PBE gives a (11-20)-oriented surface of CHfMoN (#156) (7.5 Å thin film) a mean nearest-neighbor separation of 2.110 angstrom, a height difference between the highest and lowest nuclei in the film of 6.119 angstrom and a minimum distance between any two atoms of 1.989 angstrom. PBEsol predicts that a (001)-oriented surface of Ba$_2$BiSb$_2$ (#71) (15.0 Å thin film) has a mean nearest-neighbor separation of 3.298 angstrom, a height difference between the highest and lowest nuclei in the film of 13.70 angstrom and a minimum distance between any two atoms of 3.049 angstrom. PBE gives a (001)-oriented surface of B20 RuSi (4.7 Å thin film) a mean nearest-neighbor separation of 2.394 angstrom, a height difference between the highest and lowest nuclei in the film of 3.025 angstrom and a minimum distance between any two atoms of 2.391 angstrom. PBEsol predicts that a (001)-oriented surface of HfSi$_4$Ti (#12) (6.4 Å thin film) has a mean nearest-neighbor separation of 2.471 angstrom, a height difference between the highest and lowest nuclei in the film of 5.425 angstrom and a minimum distance between any two atoms of 2.352 angstrom. PBEsol gives a (100)-oriented surface of Ca$_2$Cl$_2$CuO$_2$ (#139) (5.7 Å thin film) a mean nearest-neighbor separation of 2.281 angstrom, a height difference between the highest and lowest nuclei in the film of 4.001 angstrom and a minimum distance between any two atoms of 1.904 angstrom. r2SCAN predicts that the (110) surface of rock-salt LiCl (Fm-3m) (8.9 Å film) has a mean nearest-neighbor separation of 2.445 angstrom, a height difference between the highest and lowest nuclei in the film of 7.258 angstrom and a minimum distance between any two atoms of 2.372 angstrom. LDA predicts that the (11-20) surface of NaSnP (P63mc) (7.7 Å film) has a mean nearest-neighbor separation of 2.617 angstrom, a height difference between the highest and lowest nuclei in the film of 6.212 angstrom and a minimum distance between any two atoms of 2.501 angstrom. PBEsol gives a (001)-oriented surface of MnP-type PtSi (11.9 Å thin film) a mean nearest-neighbor separation of 2.405 angstrom, a height difference between the highest and lowest nuclei in the film of 10.80 angstrom and a minimum distance between any two atoms of 2.368 angstrom. PBE predicts that the (100) surface of Al5N3As2 (I-4m2) (7.1 Å film) has a mean nearest-neighbor separation of 2.034 angstrom, a height difference between the highest and lowest nuclei in the film of 6.643 angstrom and a minimum distance between any two atoms of 1.872 angstrom. PBEsol gives a (110)-oriented surface of CuIr (#123) (11.3 Å thin film) a mean nearest-neighbor separation of 2.588 angstrom, a height difference between the highest and lowest nuclei in the film of 9.368 angstrom and a minimum distance between any two atoms of 2.563 angstrom. PBE predicts that a (100)-oriented slab of Si$_2$Zr$_3$ (thickness ≈ 11 Å, C substituted for the outermost Si) has a mean nearest-neighbor separation of 2.422 angstrom, a thickness between the outermost atoms of 9.127 angstrom and a first-neighbor distance from a substitutional site to the film's host atoms of 1.964 angstrom. rev-vdW-DF2 gives a 2D sheet of BP (#194) (3L) a mean nearest-neighbor separation of 1.853 angstrom, a thickness between the outermost atoms of 7.157 angstrom and an average interlayer distance d of 3.577 angstrom. PBE+D3(BJ) gives a 2D sheet of 3R-MoS$_2$ (2L) a mean nearest-neighbor separation of 2.401 angstrom, a thickness between the outermost atoms of 9.158 angstrom and an average interlayer distance d of 6.024 angstrom. PBEsol gives the (001) surface of C54 TiSi2 (Fddd) (6.4 Å film) a mean nearest-neighbor separation of 2.529 angstrom, a height difference between the highest and lowest nuclei in the film of 4.301 angstrom and a minimum distance between any two atoms of 2.512 angstrom. PBEsol gives a (101)-oriented surface of FeO (#131) (9.7 Å thin film) (remark: not the ground state) a mean nearest-neighbor separation of 1.861 angstrom, a height difference between the highest and lowest nuclei in the film of 8.915 angstrom and a minimum distance between any two atoms of 1.823 angstrom. PBEsol gives a (10-10)-oriented surface of δ′-NNb (#194) (5.1 Å thin film) a mean nearest-neighbor separation of 2.114 angstrom, a height difference between the highest and lowest nuclei in the film of 3.774 angstrom and a minimum distance between any two atoms of 2.099 angstrom. PBE gives a (100)-oriented surface of Li$_2$Mg (#63) (12.2 Å thin film) a mean nearest-neighbor separation of 2.867 angstrom, a height difference between the highest and lowest nuclei in the film of 9.713 angstrom and a minimum distance between any two atoms of 2.781 angstrom. PBE gives the (0001) surface of C40 TaSi2 (P6222) (6.6 Å film) a mean nearest-neighbor separation of 2.610 angstrom, a height difference between the highest and lowest nuclei in the film of 4.555 angstrom and a minimum distance between any two atoms of 2.560 angstrom. r2SCAN predicts that a (110)-oriented surface of rutile-type O$_2$Si (8.9 Å thin film) has a mean nearest-neighbor separation of 1.729 angstrom, a height difference between the highest and lowest nuclei in the film of 8.236 angstrom and a minimum distance between any two atoms of 1.667 angstrom. r2SCAN gives a (100)-oriented surface of Ge$_2$Ru$_2$Th (#139) (6.4 Å thin film) a mean nearest-neighbor separation of 2.559 angstrom, a height difference between the highest and lowest nuclei in the film of 4.434 angstrom and a minimum distance between any two atoms of 2.359 angstrom. PBEsol gives the (11-20) surface of WN2 (P63/mmc) (7.3 Å film) a mean nearest-neighbor separation of 1.578 angstrom, a height difference between the highest and lowest nuclei in the film of 5.750 angstrom and a minimum distance between any two atoms of 1.322 angstrom. PBEsol predicts that a (11-20)-oriented surface of CMoNTa (#156) (5.8 Å thin film) has a mean nearest-neighbor separation of 2.060 angstrom, a height difference between the highest and lowest nuclei in the film of 4.149 angstrom and a minimum distance between any two atoms of 2.010 angstrom. rev-vdW-DF2 predicts that a 2D sheet of graphite (C) (#194) (3L) has a mean nearest-neighbor separation of 1.424 angstrom, a thickness between the outermost atoms of 6.646 angstrom and an average interlayer distance d of 3.323 angstrom. PBEsol predicts that the (11-20) surface of TaNbCN (R3m) (6.3 Å film) has a mean nearest-neighbor separation of 2.086 angstrom, a height difference between the highest and lowest nuclei in the film of 4.757 angstrom and a minimum distance between any two atoms of 2.024 angstrom. PBE predicts that a (010)-oriented surface of Cs$_4$F$_5$Rb (#12) (8.5 Å thin film) has a mean nearest-neighbor separation of 2.801 angstrom, a height difference between the highest and lowest nuclei in the film of 6.452 angstrom and a minimum distance between any two atoms of 2.712 angstrom. PBE predicts that a (11-20)-oriented surface of LaSb$_2$Y (#166) (9.0 Å thin film) has a mean nearest-neighbor separation of 3.075 angstrom, a height difference between the highest and lowest nuclei in the film of 6.998 angstrom and a minimum distance between any two atoms of 2.981 angstrom. PBE predicts that a (11-20)-oriented surface of PbSeSnTe (#160) (6.7 Å thin film) has a mean nearest-neighbor separation of 2.816 angstrom, a height difference between the highest and lowest nuclei in the film of 4.534 angstrom and a minimum distance between any two atoms of 2.676 angstrom. PBEsol gives a (111)-oriented surface of fluorite-type F$_2$Pb (13.6 Å thin film) a mean nearest-neighbor separation of 2.467 angstrom, a height difference between the highest and lowest nuclei in the film of 11.52 angstrom and a minimum distance between any two atoms of 2.436 angstrom. PBEsol predicts that a 2D sheet of Ga$_7$InSe$_8$ has a mean nearest-neighbor separation of 2.470 angstrom, a thickness between the outermost atoms of 4.936 angstrom, a length of lattice vector a of 7.565 angstrom, an average distance from In to its 4 nearest neighbors of 2.597 angstrom and an average distance from Ga to its 4 nearest neighbors of 2.474 angstrom. PBEsol gives a (110)-oriented surface of MoSi$_6$W$_2$ (#69) (3.9 Å thin film) a mean nearest-neighbor separation of 2.384 angstrom, a height difference between the highest and lowest nuclei in the film of 3.827 angstrom and a minimum distance between any two atoms of 2.324 angstrom. PBEsol gives a (11-20)-oriented surface of C$_2$TaTi (#166) (9.3 Å thin film) a mean nearest-neighbor separation of 2.124 angstrom, a height difference between the highest and lowest nuclei in the film of 7.734 angstrom and a minimum distance between any two atoms of 2.048 angstrom. PBEsol predicts that a (11-20)-oriented surface of CTaW (#156) (4.6 Å thin film) has a mean nearest-neighbor separation of 2.072 angstrom, a height difference between the highest and lowest nuclei in the film of 3.072 angstrom and a minimum distance between any two atoms of 2.036 angstrom.